When a substitutional Sn atom paired with a substitutional B atom in Si (charge-state-specific ground-state geometry) is calculated with hybrid DFT (HSE06), the E$_{f}$(strained) − E$_{f}$(unstrained) for q = -1 at E$_{F}$ = E$_{VBM}$, hydrostatic ΔV/V$_{0}$ = -1.5% is -57 meV, the E$_{f}$(strained) − E$_{f}$(unstrained) for q = -1 at E$_{F}$ = E$_{VBM}$, hydrostatic ΔV/V$_{0}$ = +1.5% is 53 meV, the ΔE$_{f}$ at -2% biaxial strain in the (001) plane, lowest-energy defect orientation, q = -1, E$_{F}$ = E$_{VBM}$ is -194 meV, the ΔE$_{f}$ at +2% biaxial strain in the (001) plane, lowest-energy defect orientation, q = -1, E$_{F}$ = E$_{VBM}$ is -82 meV, the E$_{form}$(ε = -1%) − E$_{form}$(ε = 0), uniaxial σ ∥ [110], q = -1, E$_{F}$ = E$_{V}$, lowest-energy orientation is -101 meV and the E$_{form}$(ε = +1%) − E$_{form}$(ε = 0), uniaxial σ ∥ [110], q = -1, E$_{F}$ = E$_{V}$, lowest-energy orientation is -24 meV.
We ran hybrid DFT (HSE06) on interstitial Si in 3C-SiC (F-43m) (in its lowest form at each charge) (remark: the spin is unsure; not checked against measurements) and found that its E$_{f}$(strained) − E$_{f}$(unstrained) for q = +2 at E$_{F}$ = E$_{VBM}$, hydrostatic ΔV/V$_{0}$ = -1.5% is 182 meV, its E$_{f}$(strained) − E$_{f}$(unstrained) for q = +2 at E$_{F}$ = E$_{VBM}$, hydrostatic ΔV/V$_{0}$ = +1.5% is -175 meV, its ΔE$_{f}$ at -2% biaxial strain in the (001) plane, lowest-energy defect orientation, q = +2, E$_{F}$ = E$_{VBM}$ is 373 meV, its ΔE$_{f}$ at +2% biaxial strain in the (001) plane, lowest-energy defect orientation, q = +2, E$_{F}$ = E$_{VBM}$ is -70 meV, its E$_{form}$(ε = -1%) − E$_{form}$(ε = 0), uniaxial σ ∥ [110], q = +2, E$_{F}$ = E$_{V}$, lowest-energy orientation is 205 meV and its E$_{form}$(ε = +1%) − E$_{form}$(ε = 0), uniaxial σ ∥ [110], q = +2, E$_{F}$ = E$_{V}$, lowest-energy orientation is -37 meV.